Relaxed structures from a DFT study of a Ga vacancy near the interface of pseudomorphic Al0.5Ga0.5N on GaN(0001)

They can include metastable forms and reference structures, such as a clean host or a free molecule. Learned potentials proposed many of the starting structures, and made any amorphous part.

A periodic cell (Al40Ga119N160, charge +1), relaxed in r2SCAN:
319
Lattice="12.7344 0 0 0 11.0283 0 0 0 25.6158" pbc="T T T"
N 9.528 1.847 0.688
N 3.163 1.866 0.712
N 12.725 1.854 0.748
N 1.559 4.612 0.689
N 7.917 4.6 0.7
N 11.114 4.609 0.733
N 6.33 7.355 0.704
N 9.522 7.365 0.73
N 12.709 7.371 0.688
N 1.579 10.135 0.747
N 4.752 10.129 0.708
N 7.936 10.117 0.737
N 11.121 10.123 0.686
N 6.344 1.851 0.757
N 4.738 4.599 0.758
N 3.165 7.361 0.753
Ga 11.119 0.93 1.337
Ga 9.513 3.683 1.336
Ga 1.555 6.444 1.339
Ga 7.926 6.44 1.343
Ga 11.119 6.454 1.342
Ga 6.338 9.195 1.349
Ga 9.536 9.205 1.349
Ga 12.711 9.21 1.337
Ga 1.589 0.945 1.375
Ga 4.742 0.936 1.368
Ga 7.945 0.928 1.353
Ga 3.128 3.7 1.365
Ga 6.334 3.69 1.379
Ga 12.711 3.7 1.35
Ga 4.753 6.432 1.379
Ga 3.169 9.205 1.361
N 7.944 0.922 3.311
N 11.13 0.941 3.3
N 9.499 3.686 3.298
N 12.688 3.707 3.312
N 7.921 6.439 3.307
N 1.543 6.46 3.306
N 11.109 6.46 3.297
N 3.166 9.2 3.321
N 6.334 9.189 3.317
N 9.536 9.207 3.307
N 12.722 9.23 3.3
N 1.608 0.966 3.355
N 4.731 0.954 3.353
N 3.075 3.732 3.361
N 6.3 3.686 3.358
N 4.736 6.401 3.36
Ga 9.535 1.849 3.934
Ga 12.719 1.866 3.926
Ga 7.914 4.604 3.944
Ga 11.083 4.622 3.917
Ga 6.328 7.344 3.95
Ga 3.148 7.358 3.932
Ga 9.514 7.367 3.928
Ga 12.689 7.396 3.923
Ga 1.584 10.142 3.941
Ga 4.751 10.124 3.949
Ga 7.938 10.107 3.935
Ga 11.125 10.134 3.935
Ga 6.361 1.835 3.951
Ga 3.173 1.928 4.001
Ga 4.683 4.559 3.998
Ga 1.486 4.659 4.028
N 6.416 1.797 5.902
N 9.564 1.841 5.89
N 0.043 1.923 5.881
N 7.908 4.585 5.902
N 11.096 4.628 5.871
N 3.122 7.3 5.888
N 6.287 7.281 5.909
N 9.508 7.361 5.886
N 12.695 7.403 5.875
N 4.751 10.116 5.906
N 7.942 10.077 5.893
N 11.147 10.144 5.892
N 1.623 10.196 5.902
N 3.321 2.11 6.065
N 4.591 4.336 6.066
Ga 0.039 3.804 6.433
Ga 1.499 6.347 6.435
Ga 7.998 0.883 6.534
Ga 11.173 0.96 6.521
Ga 9.536 3.677 6.524
Ga 7.929 6.423 6.533
Ga 11.108 6.463 6.508
Ga 0.013 9.237 6.521
Ga 3.162 9.176 6.53
Ga 6.344 9.155 6.529
Ga 9.555 9.195 6.524
Ga 4.844 0.919 6.569
Ga 1.622 1.028 6.552
N 3.355 3.569 6.594
Ga 6.377 3.598 6.57
Ga 4.679 6.358 6.556
N 3.315 3.595 8.184
N 0.046 3.68 8.402
N 1.606 6.395 8.402
N 1.625 0.919 8.481
N 4.837 0.873 8.5
N 7.999 0.893 8.486
N 11.178 0.918 8.469
N 6.429 3.636 8.504
N 9.586 3.665 8.473
N 4.781 6.4 8.485
N 7.973 6.416 8.482
N 11.153 6.431 8.461
N 0.025 9.184 8.469
N 3.196 9.166 8.477
N 6.386 9.159 8.478
N 9.573 9.181 8.478
Ga 1.654 4.561 8.992
Ga 0.026 1.846 9.092
Ga 3.245 1.795 9.064
Ga 6.418 1.801 9.146
Ga 9.585 1.827 9.116
Ga 4.838 4.558 9.068
Ga 8.006 4.584 9.127
Ga 11.179 4.593 9.087
Ga 0.018 7.335 9.082
Ga 3.181 7.325 9.095
Ga 6.383 7.328 9.117
Ga 9.564 7.344 9.115
Ga 1.609 10.098 9.112
Ga 4.799 10.066 9.125
Ga 7.979 10.084 9.121
Ga 11.166 10.104 9.109
N 0.021 1.832 11.045
N 3.216 1.838 11.015
N 1.648 4.564 10.966
N 4.788 4.565 11.022
N 11.173 4.582 11.044
N 0.028 7.336 11.037
N 3.193 7.332 11.047
N 6.393 1.816 11.086
N 9.577 1.826 11.065
N 7.988 4.584 11.072
N 6.383 7.334 11.064
N 9.567 7.339 11.068
N 1.61 10.1 11.062
N 4.793 10.089 11.07
N 7.973 10.09 11.074
N 11.166 10.1 11.06
Ga 1.617 0.916 11.678
Ga 4.793 0.902 11.705
Ga 7.99 0.901 11.712
Ga 11.168 0.909 11.707
Ga 0.04 3.671 11.666
Ga 3.208 3.658 11.697
Ga 6.391 3.661 11.695
Ga 9.581 3.663 11.71
Ga 1.61 6.402 11.677
Ga 4.788 6.411 11.681
Ga 7.976 6.42 11.716
Ga 11.166 6.422 11.687
Ga 0.019 9.173 11.701
Ga 3.198 9.172 11.697
Ga 6.383 9.171 11.719
Ga 9.573 9.179 11.703
N 1.642 0.931 13.631
N 0.055 3.69 13.622
N 6.411 3.687 13.644
N 1.574 6.396 13.646
N 4.818 6.436 13.634
N 11.189 6.442 13.639
N 3.227 9.194 13.646
N 4.754 0.891 13.667
N 8.008 0.927 13.658
N 11.131 0.894 13.669
N 3.167 3.648 13.656
N 9.539 3.65 13.672
N 7.941 6.407 13.676
N 6.348 9.161 13.678
N 9.597 9.2 13.652
N 12.719 9.161 13.665
Al 0.016 7.34 14.249
Ga 0.02 1.835 14.261
Al 3.197 1.829 14.256
Ga 6.381 1.83 14.27
Al 9.569 1.83 14.261
Al 1.607 4.585 14.253
Ga 4.79 4.586 14.27
Al 7.974 4.586 14.258
Ga 11.165 4.588 14.264
Ga 3.195 7.338 14.262
Al 6.377 7.34 14.258
Ga 9.567 7.344 14.272
Ga 1.606 10.103 14.264
Al 4.786 10.098 14.258
Ga 7.974 10.099 14.278
Al 11.159 10.101 14.258
N 3.157 1.815 16.149
N 1.567 4.57 16.147
N 12.711 7.326 16.146
N 6.402 1.85 16.228
N 9.526 1.814 16.155
N 0.039 1.853 16.22
N 4.81 4.606 16.226
N 7.933 4.569 16.153
N 11.183 4.607 16.223
N 6.338 7.325 16.153
N 3.218 7.362 16.221
N 9.588 7.363 16.229
N 1.628 10.124 16.223
N 4.747 10.085 16.152
N 7.995 10.12 16.233
N 11.118 10.085 16.153
Al 1.602 0.918 16.796
Ga 4.772 0.909 16.803
Al 7.969 0.917 16.799
Ga 11.143 0.91 16.801
Al 0.012 3.675 16.796
Ga 3.181 3.666 16.803
Al 6.377 3.674 16.798
Ga 9.551 3.667 16.802
Ga 1.59 6.423 16.802
Al 4.783 6.43 16.798
Ga 7.956 6.423 16.802
Al 11.155 6.431 16.795
Ga -0.001 9.18 16.8
Al 3.192 9.188 16.795
Ga 6.363 9.179 16.804
Al 9.562 9.188 16.799
N 1.626 0.939 18.691
N 7.992 0.939 18.694
N 0.035 3.696 18.692
N 6.4 3.695 18.694
N 4.808 6.452 18.693
N 11.177 6.452 18.691
N 3.217 9.209 18.691
N 9.585 9.21 18.694
N 4.741 0.9 18.764
N 11.111 0.901 18.762
N 3.15 3.657 18.763
N 9.518 3.658 18.763
N 1.559 6.414 18.762
N 7.924 6.414 18.763
N 6.332 9.171 18.765
N 12.703 9.171 18.761
Ga 0.007 1.842 19.335
Al 3.177 1.835 19.336
Ga 6.372 1.842 19.337
Al 9.544 1.836 19.335
Al 1.585 4.593 19.336
Ga 4.781 4.599 19.337
Al 7.951 4.592 19.335
Ga 11.149 4.599 19.335
Al 6.359 7.349 19.336
Al 12.728 7.35 19.334
Ga 3.189 7.357 19.337
Ga 9.556 7.356 19.334
Ga 1.599 10.114 19.336
Al 4.768 10.106 19.337
Ga 7.964 10.113 19.336
Al 11.137 10.107 19.334
N 3.14 1.822 21.232
N 9.506 1.821 21.231
N 1.548 4.579 21.231
N 7.912 4.577 21.231
N 6.321 7.335 21.232
N 12.691 7.336 21.229
N 4.73 10.093 21.233
N 11.099 10.093 21.229
N 0.024 1.86 21.3
N 6.388 1.86 21.303
N 4.796 4.617 21.302
N 11.164 4.617 21.3
N 3.206 7.375 21.303
N 9.571 7.374 21.3
N 1.616 10.133 21.302
N 7.979 10.131 21.302
Al 1.589 0.927 21.873
Ga 4.757 0.919 21.874
Al 7.952 0.926 21.872
Ga 11.126 0.919 21.867
Ga 3.165 3.675 21.871
Al 6.359 3.682 21.874
Ga 9.53 3.676 21.868
Al 12.728 3.683 21.869
Ga 1.574 6.434 21.869
Al 4.769 6.439 21.874
Ga 7.938 6.431 21.87
Al 11.137 6.441 21.868
Al 3.179 9.198 21.875
Ga 6.347 9.188 21.872
Al 9.545 9.198 21.867
Ga 12.718 9.191 21.867
N 4.724 0.909 23.841
N 7.975 0.948 23.773
N 11.095 0.91 23.832
N 1.616 0.952 23.774
N 0.018 3.705 23.769
N 3.131 3.665 23.836
N 6.38 3.703 23.776
N 9.495 3.666 23.833
N 1.542 6.424 23.834
N 7.903 6.42 23.835
N 4.792 6.457 23.776
N 11.162 6.464 23.767
N 3.205 9.219 23.778
N 6.314 9.177 23.838
N 9.571 9.22 23.766
N 12.688 9.183 23.832
Ga 6.354 1.849 24.408
Al 9.531 1.845 24.402
Al 3.166 1.85 24.416
Ga 12.726 1.85 24.4
Al 1.57 4.604 24.401
Ga 4.758 4.603 24.407
Al 7.932 4.6 24.409
Ga 11.127 4.607 24.391
Ga 3.173 7.362 24.404
Al 6.342 7.356 24.412
Ga 9.535 7.364 24.39
Al 12.714 7.363 24.4
Ga 1.583 10.126 24.401
Al 4.757 10.12 24.415
Ga 7.946 10.118 24.395
Al 11.124 10.118 24.4

A periodic cell (Al40Ga119N160, charge +1, net moment 2 μB), relaxed in r2SCAN:
319
Lattice="12.7344 0 0 0 11.0283 0 0 0 25.6158" pbc="T T T"
N 3.181 1.837 0.681
N 6.371 1.839 0.721
N 9.548 1.838 0.68
N 12.732 1.839 0.721
N 1.589 4.595 0.682
N 4.777 4.598 0.727
N 7.959 4.596 0.679
N 11.142 4.598 0.725
N 3.184 7.357 0.721
N 6.367 7.353 0.678
N 9.552 7.353 0.727
N 12.73 7.352 0.679
N 1.592 10.109 0.724
N 4.773 10.107 0.678
N 7.961 10.111 0.726
N 11.139 10.108 0.68
Ga 1.59 0.92 1.331
Ga 4.775 0.914 1.319
Ga 7.965 0.922 1.341
Ga 11.134 0.915 1.329
Ga -0.001 3.677 1.333
Ga 3.178 3.674 1.312
Ga 6.377 3.677 1.332
Ga 9.545 3.673 1.329
Ga 1.586 6.437 1.32
Ga 4.78 6.444 1.332
Ga 7.954 6.431 1.33
Ga 11.146 6.437 1.343
Ga 3.188 9.197 1.341
Ga 6.363 9.189 1.329
Ga 9.555 9.193 1.343
Ga 12.726 9.188 1.329
N 1.585 0.92 3.29
N 4.779 0.919 3.283
N 7.96 0.92 3.302
N 11.138 0.917 3.294
N 3.181 3.676 3.3
N 6.372 3.674 3.291
N 9.548 3.675 3.295
N 12.732 3.673 3.293
N 1.592 6.439 3.286
N 4.774 6.443 3.29
N 7.955 6.432 3.295
N 11.145 6.433 3.303
N 3.184 9.197 3.303
N 6.364 9.191 3.294
N 9.551 9.19 3.302
N 12.731 9.189 3.294
Ga 3.183 1.837 3.887
Ga 6.369 1.837 3.92
Ga 9.55 1.838 3.928
Ga 12.729 1.836 3.92
Ga 1.592 4.597 3.889
Ga 4.776 4.599 3.882
Ga 7.96 4.596 3.925
Ga 11.14 4.594 3.922
Ga 0 7.354 3.926
Ga 3.183 7.357 3.92
Ga 6.368 7.356 3.925
Ga 9.549 7.351 3.926
Ga 1.587 10.111 3.921
Ga 4.777 10.113 3.925
Ga 7.959 10.108 3.924
Ga 11.14 10.108 3.928
N 3.181 1.609 5.814
N 1.402 4.706 5.82
N 4.974 4.714 5.811
N 6.376 1.834 5.887
N 9.55 1.837 5.889
N 12.723 1.833 5.887
N 7.965 4.596 5.888
N 11.136 4.595 5.887
N 9.55 7.349 5.888
N 3.183 7.366 5.888
N 6.372 7.362 5.888
N 12.73 7.356 5.889
N 1.583 10.103 5.887
N 4.78 10.108 5.889
N 7.962 10.109 5.887
N 11.138 10.107 5.889
Ga 1.545 0.905 6.546
Ga 4.819 0.91 6.549
Ga 7.969 0.912 6.527
Ga 11.13 0.911 6.528
Ga 6.399 3.645 6.548
Ga 12.7 3.644 6.549
Ga 9.55 3.669 6.529
Ga 7.961 6.434 6.526
Ga 11.138 6.432 6.526
Ga 1.602 6.48 6.549
Ga 4.768 6.483 6.546
Ga 3.182 9.206 6.528
Ga 6.378 9.197 6.528
Ga 9.549 9.186 6.525
Ga 12.722 9.193 6.528
N 1.58 0.914 8.489
N 4.782 0.916 8.488
N 7.957 0.92 8.484
N 11.14 0.919 8.482
N 6.373 3.672 8.489
N 9.549 3.674 8.481
N 12.724 3.672 8.49
N 1.589 6.445 8.488
N 4.774 6.446 8.489
N 7.957 6.433 8.48
N 11.14 6.432 8.483
N 3.181 9.193 8.485
N 6.369 9.193 8.481
N 9.548 9.19 8.483
N 12.729 9.192 8.481
N 3.179 3.679 8.728
Ga 3.182 1.789 9.126
Ga 6.371 1.835 9.138
Ga 9.55 1.837 9.124
Ga 12.724 1.834 9.137
Ga 1.545 4.623 9.13
Ga 4.816 4.622 9.128
Ga 7.968 4.599 9.125
Ga 11.129 4.598 9.128
Ga 3.181 7.359 9.137
Ga 6.377 7.361 9.125
Ga 9.548 7.354 9.123
Ga 12.723 7.361 9.126
Ga 1.584 10.099 9.129
Ga 4.779 10.101 9.127
Ga 7.96 10.11 9.126
Ga 11.138 10.111 9.123
N 3.183 1.833 11.079
N 6.364 1.837 11.085
N 9.551 1.84 11.074
N 12.728 1.837 11.085
N 1.584 4.602 11.082
N 4.777 4.599 11.084
N 7.96 4.597 11.074
N 11.136 4.594 11.08
N 3.179 7.353 11.085
N 6.369 7.355 11.074
N 9.546 7.351 11.077
N 12.733 7.355 11.074
N 1.586 10.107 11.08
N 4.776 10.11 11.075
N 7.955 10.109 11.079
N 11.142 10.111 11.073
Ga 1.585 0.917 11.718
Ga 4.777 0.915 11.729
Ga 7.961 0.918 11.716
Ga 11.135 0.917 11.726
Ga 3.179 3.676 11.72
Ga 6.373 3.676 11.718
Ga 9.546 3.675 11.726
Ga 12.726 3.676 11.719
Ga 1.585 6.44 11.73
Ga 4.777 6.442 11.718
Ga 7.957 6.433 11.724
Ga 11.14 6.435 11.714
Ga 3.183 9.195 11.717
Ga 6.366 9.19 11.725
Ga 9.55 9.191 11.712
Ga 12.727 9.191 11.726
N 1.621 0.938 13.663
N 4.743 0.902 13.686
N 7.989 0.938 13.663
N 11.109 0.902 13.686
N 0.029 3.695 13.664
N 3.15 3.659 13.68
N 6.397 3.696 13.663
N 9.518 3.659 13.686
N 1.559 6.417 13.687
N 7.926 6.416 13.684
N 4.805 6.453 13.663
N 11.172 6.452 13.661
N 3.213 9.21 13.663
N 6.334 9.173 13.685
N 9.581 9.209 13.661
N 12.701 9.173 13.686
Al 3.182 1.84 14.271
Ga 6.368 1.839 14.285
Al 9.549 1.839 14.272
Ga 12.733 1.839 14.286
Al 1.59 4.596 14.271
Ga 4.774 4.597 14.284
Al 7.958 4.597 14.272
Ga 11.141 4.598 14.285
Ga 3.183 7.355 14.286
Al 6.367 7.354 14.272
Ga 9.55 7.354 14.284
Al 12.731 7.354 14.272
Ga 1.591 10.11 14.286
Al 4.774 10.11 14.273
Ga 7.959 10.111 14.284
Al 11.14 10.11 14.272
N 3.149 1.821 16.162
N 9.516 1.82 16.164
N 0.028 1.856 16.239
N 6.395 1.856 16.238
N 1.558 4.577 16.162
N 4.803 4.613 16.237
N 7.924 4.577 16.163
N 11.171 4.613 16.239
N 6.333 7.334 16.163
N 12.7 7.334 16.163
N 3.212 7.37 16.239
N 9.579 7.37 16.238
N 1.62 10.127 16.239
N 4.741 10.091 16.164
N 7.987 10.127 16.238
N 11.108 10.091 16.163
Al 1.595 0.923 16.806
Ga 4.766 0.916 16.811
Al 7.962 0.922 16.806
Ga 11.133 0.915 16.811
Al 0.003 3.68 16.806
Ga 3.174 3.672 16.811
Al 6.37 3.68 16.806
Ga 9.541 3.672 16.811
Ga 1.582 6.429 16.811
Al 4.779 6.437 16.806
Ga 7.949 6.43 16.811
Al 11.145 6.437 16.806
Al 3.187 9.194 16.806
Ga 6.358 9.187 16.811
Al 9.554 9.194 16.805
Ga 12.724 9.187 16.811
N 1.625 0.941 18.697
N 7.992 0.94 18.697
N 0.034 3.697 18.697
N 6.4 3.697 18.697
N 4.809 6.454 18.697
N 11.176 6.455 18.697
N 3.217 9.211 18.698
N 9.584 9.211 18.697
N 4.742 0.902 18.767
N 11.109 0.901 18.767
N 3.15 3.659 18.767
N 9.517 3.659 18.767
N 1.558 6.415 18.767
N 7.926 6.416 18.767
N 6.334 9.173 18.767
N 12.701 9.173 18.767
Ga 0.006 1.843 19.337
Al 3.178 1.836 19.336
Ga 6.373 1.843 19.337
Al 9.545 1.836 19.335
Al 1.586 4.593 19.336
Ga 4.782 4.601 19.337
Al 7.953 4.594 19.336
Ga 11.149 4.601 19.337
Ga 3.19 7.357 19.337
Al 6.362 7.351 19.336
Ga 9.557 7.358 19.337
Al 12.728 7.35 19.336
Ga 1.598 10.115 19.337
Al 4.77 10.108 19.335
Ga 7.965 10.114 19.337
Al 11.136 10.107 19.336
N 3.147 1.819 21.228
N 9.514 1.818 21.227
N 1.555 4.575 21.228
N 7.922 4.575 21.227
N 6.331 7.332 21.227
N 12.698 7.332 21.228
N 4.739 10.09 21.227
N 11.106 10.089 21.227
N 0.03 1.857 21.298
N 6.397 1.857 21.298
N 4.805 4.614 21.299
N 11.173 4.614 21.298
N 3.213 7.371 21.298
N 9.581 7.371 21.297
N 1.622 10.128 21.297
N 7.989 10.128 21.297
Al 1.595 0.922 21.864
Ga 4.766 0.915 21.863
Al 7.963 0.922 21.864
Ga 11.132 0.914 21.863
Al 0.003 3.68 21.865
Ga 3.174 3.672 21.863
Al 6.371 3.68 21.864
Ga 9.541 3.672 21.863
Ga 1.581 6.429 21.863
Al 4.779 6.437 21.864
Ga 7.949 6.429 21.863
Al 11.145 6.437 21.864
Al 3.187 9.194 21.863
Ga 6.358 9.186 21.863
Al 9.554 9.193 21.865
Ga 12.724 9.186 21.863
N 1.627 0.94 23.761
N 4.74 0.9 23.824
N 7.995 0.94 23.76
N 11.106 0.899 23.823
N 0.035 3.698 23.761
N 3.148 3.657 23.826
N 6.403 3.698 23.761
N 9.516 3.657 23.823
N 1.556 6.414 23.825
N 7.925 6.414 23.824
N 4.811 6.456 23.761
N 11.177 6.455 23.761
N 3.219 9.213 23.759
N 6.333 9.172 23.823
N 9.586 9.211 23.761
N 12.698 9.171 23.823
Ga 0.002 1.841 24.381
Al 3.18 1.836 24.391
Ga 6.373 1.841 24.381
Al 9.547 1.837 24.394
Al 1.587 4.595 24.392
Ga 4.781 4.6 24.383
Al 7.957 4.595 24.393
Ga 11.145 4.6 24.384
Ga 3.188 7.358 24.381
Al 6.366 7.353 24.392
Ga 9.555 7.356 24.386
Al 12.729 7.352 24.393
Ga 1.595 10.112 24.383
Al 4.772 10.107 24.392
Ga 7.964 10.113 24.386
Al 11.138 10.108 24.394

A periodic cell (Al40Ga119N160, charge -1, net moment 2 μB), relaxed in r2SCAN:
319
Lattice="12.7344 0 0 0 11.0283 0 0 0 25.6158" pbc="T T T"
N 0.001 1.84 0.721
N 3.184 1.839 0.675
N 6.373 1.84 0.717
N 9.551 1.839 0.681
N 1.591 4.598 0.675
N 4.78 4.6 0.716
N 7.961 4.598 0.676
N 11.145 4.599 0.725
N 3.186 7.36 0.718
N 6.369 7.355 0.676
N 9.554 7.354 0.729
N 12.732 7.354 0.679
N 1.594 10.112 0.724
N 4.775 10.109 0.677
N 7.962 10.112 0.727
N 11.142 10.11 0.682
Ga 1.597 0.925 1.348
Ga 4.775 0.918 1.335
Ga 11.138 0.918 1.343
Ga 0.006 3.681 1.348
Ga 3.184 3.678 1.332
Ga 9.545 3.676 1.345
Ga 1.59 6.436 1.335
Ga 7.952 6.431 1.347
Ga 6.362 9.188 1.345
Ga 12.731 9.189 1.345
Ga 7.965 0.925 1.355
Ga 6.375 3.681 1.35
Ga 4.782 6.441 1.351
Ga 11.15 6.438 1.358
Ga 3.191 9.197 1.356
Ga 9.556 9.194 1.357
N 1.592 0.926 3.295
N 4.78 0.923 3.285
N 7.964 0.921 3.305
N 11.143 0.919 3.3
N 0.004 3.676 3.294
N 3.189 3.683 3.283
N 6.376 3.673 3.286
N 9.552 3.678 3.299
N 1.595 6.44 3.285
N 4.774 6.447 3.286
N 7.955 6.433 3.301
N 11.149 6.435 3.309
N 0.001 9.192 3.3
N 3.187 9.201 3.307
N 6.366 9.193 3.299
N 9.554 9.191 3.308
Ga 0.003 1.842 3.937
Ga 6.367 1.846 3.937
Ga 9.553 1.842 3.943
Ga 3.19 1.861 3.917
Ga 1.612 4.594 3.921
Ga 11.149 4.593 3.942
Ga 9.549 7.349 3.942
Ga 0.009 7.351 3.946
Ga 3.189 7.355 3.938
Ga 1.594 10.118 3.942
Ga 4.779 10.121 3.945
Ga 7.958 10.11 3.941
Ga 11.145 10.11 3.943
Ga 4.782 4.602 3.967
Ga 7.952 4.593 3.951
Ga 6.36 7.351 3.951
N 3.183 1.628 5.821
N 1.414 4.699 5.822
N 4.888 4.664 5.831
N 6.379 1.84 5.891
N 9.555 1.838 5.897
N 12.727 1.834 5.895
N 7.976 4.59 5.899
N 11.143 4.591 5.898
N 0.001 7.359 5.9
N 3.188 7.368 5.892
N 6.372 7.374 5.9
N 9.553 7.35 5.897
N 1.586 10.109 5.899
N 4.784 10.117 5.899
N 7.965 10.116 5.897
N 11.141 10.109 5.898
Ga 7.96 0.926 6.533
Ga 11.138 0.917 6.536
Ga 6.325 3.689 6.526
Ga 9.549 3.676 6.536
Ga 4.765 6.398 6.525
Ga 7.949 6.427 6.524
Ga 11.146 6.429 6.531
Ga 3.19 9.198 6.533
Ga 6.373 9.193 6.535
Ga 9.548 9.187 6.531
Ga 12.732 9.191 6.537
Ga 1.566 0.923 6.56
Ga 4.806 0.935 6.556
Ga 12.731 3.655 6.559
Ga 1.618 6.452 6.553
N 1.58 0.91 8.502
N 4.777 0.915 8.497
N 7.957 0.919 8.493
N 11.139 0.918 8.492
N 6.366 3.674 8.489
N 9.548 3.675 8.493
N 12.721 3.671 8.501
N 1.588 6.438 8.496
N 4.773 6.436 8.488
N 7.957 6.432 8.485
N 11.139 6.431 8.491
N 3.181 9.19 8.493
N 6.367 9.191 8.492
N 9.548 9.189 8.491
N 12.729 9.188 8.492
N 3.162 3.663 8.613
Ga 6.359 1.846 9.124
Ga 9.548 1.839 9.122
Ga 12.733 1.838 9.134
Ga 3.179 1.87 9.103
Ga 1.617 4.575 9.101
Ga 4.729 4.57 9.073
Ga 7.946 4.593 9.114
Ga 11.138 4.593 9.126
Ga 0.001 7.348 9.122
Ga 3.186 7.344 9.122
Ga 6.359 7.346 9.113
Ga 9.544 7.348 9.119
Ga 1.59 10.105 9.127
Ga 4.774 10.112 9.122
Ga 7.954 10.11 9.123
Ga 11.141 10.109 9.122
N 3.182 1.814 11.096
N 6.363 1.835 11.088
N 9.55 1.838 11.081
N 12.727 1.835 11.093
N 1.57 4.606 11.095
N 4.781 4.6 11.086
N 7.959 4.595 11.077
N 11.132 4.593 11.088
N 3.178 7.35 11.087
N 6.369 7.354 11.076
N 9.545 7.35 11.082
N 12.729 7.355 11.081
N 1.584 10.102 11.088
N 4.777 10.105 11.081
N 7.955 10.108 11.085
N 11.14 10.11 11.08
Ga 1.593 0.916 11.71
Ga 4.768 0.915 11.718
Ga 7.955 0.92 11.707
Ga 11.137 0.918 11.72
Ga 3.177 3.673 11.672
Ga 6.359 3.681 11.701
Ga 9.542 3.675 11.716
Ga 12.732 3.68 11.71
Ga 1.585 6.429 11.718
Ga 4.775 6.426 11.7
Ga 7.952 6.429 11.713
Ga 11.14 6.432 11.706
Ga 3.183 9.188 11.707
Ga 6.363 9.185 11.715
Ga 9.548 9.189 11.706
Ga 12.728 9.187 11.719
N 1.616 0.934 13.671
N 4.745 0.898 13.693
N 7.989 0.936 13.665
N 11.107 0.899 13.69
N 0.024 3.692 13.67
N 3.149 3.657 13.675
N 6.398 3.693 13.665
N 9.516 3.657 13.688
N 1.557 6.419 13.692
N 7.925 6.414 13.686
N 4.805 6.454 13.664
N 11.171 6.451 13.665
N 3.213 9.209 13.665
N 6.335 9.171 13.688
N 9.58 9.207 13.664
N 12.699 9.171 13.69
Al 3.182 1.841 14.254
Ga 6.366 1.839 14.274
Al 9.548 1.838 14.265
Ga 12.732 1.838 14.277
Al 1.593 4.593 14.254
Ga 4.769 4.593 14.263
Al 7.955 4.594 14.263
Ga 11.14 4.595 14.276
Ga 3.183 7.352 14.274
Al 6.364 7.351 14.262
Ga 9.548 7.351 14.274
Al 12.732 7.352 14.265
Ga 1.59 10.109 14.277
Al 4.774 10.109 14.264
Ga 7.957 10.109 14.275
Al 11.139 10.108 14.265
N 3.149 1.819 16.157
N 9.516 1.819 16.163
N 0.026 1.855 16.24
N 6.396 1.855 16.238
N 1.557 4.576 16.157
N 4.803 4.612 16.232
N 7.925 4.577 16.162
N 11.169 4.613 16.239
N 6.333 7.333 16.161
N 12.698 7.333 16.163
N 3.212 7.37 16.238
N 9.578 7.37 16.237
N 1.619 10.125 16.239
N 4.741 10.089 16.163
N 7.987 10.126 16.237
N 11.107 10.09 16.163
Al 1.595 0.922 16.796
Ga 4.765 0.915 16.799
Al 7.961 0.922 16.798
Ga 11.133 0.914 16.803
Al 0.003 3.679 16.796
Ga 3.174 3.672 16.796
Al 6.368 3.679 16.795
Ga 9.541 3.672 16.803
Ga 1.582 6.427 16.799
Al 4.778 6.434 16.794
Ga 7.949 6.429 16.802
Al 11.144 6.436 16.799
Al 3.186 9.192 16.798
Ga 6.358 9.185 16.802
Al 9.553 9.193 16.799
Ga 12.725 9.185 16.803
N 1.626 0.94 18.692
N 7.993 0.94 18.694
N 0.034 3.697 18.692
N 6.401 3.697 18.692
N 4.81 6.454 18.691
N 11.176 6.454 18.694
N 3.217 9.211 18.694
N 9.585 9.211 18.694
N 4.742 0.901 18.762
N 11.109 0.9 18.765
N 3.15 3.658 18.761
N 9.517 3.658 18.764
N 1.558 6.415 18.762
N 7.926 6.415 18.763
N 6.334 9.172 18.763
N 12.701 9.172 18.765
Ga 0.007 1.843 19.331
Al 3.178 1.837 19.329
Ga 6.373 1.843 19.33
Al 9.545 1.836 19.331
Al 1.587 4.593 19.329
Ga 4.782 4.6 19.329
Al 7.953 4.593 19.33
Ga 11.149 4.6 19.331
Ga 3.19 7.357 19.33
Al 6.362 7.35 19.33
Ga 9.557 7.357 19.333
Al 12.729 7.35 19.331
Ga 1.598 10.115 19.331
Al 4.77 10.108 19.329
Ga 7.966 10.114 19.332
Al 11.137 10.107 19.332
N 3.148 1.818 21.221
N 9.515 1.819 21.223
N 1.556 4.576 21.221
N 7.924 4.576 21.222
N 6.332 7.333 21.222
N 12.698 7.333 21.223
N 4.74 10.09 21.221
N 11.106 10.089 21.224
N 0.031 1.857 21.293
N 6.399 1.857 21.292
N 4.807 4.614 21.291
N 11.174 4.615 21.293
N 3.215 7.372 21.291
N 9.582 7.372 21.294
N 1.622 10.129 21.292
N 7.991 10.128 21.294
Al 1.596 0.923 21.863
Ga 4.766 0.915 21.862
Al 7.964 0.923 21.864
Ga 11.133 0.915 21.864
Al 0.004 3.68 21.864
Ga 3.175 3.672 21.861
Al 6.372 3.68 21.863
Ga 9.542 3.672 21.864
Ga 1.583 6.429 21.862
Al 4.78 6.437 21.862
Ga 7.95 6.429 21.863
Al 11.146 6.437 21.865
Al 3.188 9.194 21.862
Ga 6.358 9.186 21.863
Al 9.555 9.194 21.867
Ga 12.725 9.186 21.864
N 1.628 0.941 23.756
N 4.742 0.9 23.818
N 7.997 0.941 23.757
N 11.108 0.9 23.821
N 0.036 3.699 23.756
N 3.15 3.658 23.817
N 6.405 3.699 23.754
N 9.517 3.657 23.82
N 1.557 6.416 23.819
N 7.926 6.415 23.82
N 4.813 6.457 23.754
N 11.178 6.456 23.758
N 3.22 9.214 23.755
N 6.334 9.172 23.82
N 9.587 9.212 23.76
N 12.7 9.172 23.821
Ga 0.005 1.842 24.39
Al 3.182 1.838 24.396
Ga 6.374 1.843 24.389
Al 9.548 1.838 24.401
Al 1.59 4.596 24.397
Ga 4.782 4.601 24.388
Al 7.957 4.596 24.399
Ga 11.148 4.6 24.393
Ga 3.19 7.359 24.389
Al 6.366 7.353 24.399
Ga 9.556 7.356 24.396
Al 12.731 7.353 24.4
Ga 1.598 10.113 24.392
Al 4.773 10.109 24.398
Ga 7.965 10.114 24.395
Al 11.14 10.109 24.402
